With r2SCAN meta-GGA, we obtain for an O atom (neighbours Ga at 1.89 Å (which has 5 O), Zn at 2.11 Å (5 O), In at 2.13 Å (6 O), In at 2.25 Å (6 O)) in InGaZnO4 (amorphous, quench rate = 3 K/ps) (defect-free, quenched sample 8) (remark: not checked against measurements; a learned potential made the glass) an O 1s BE shift (initial state only) vs. mean O BE of the defect-free film of 0.22 eV.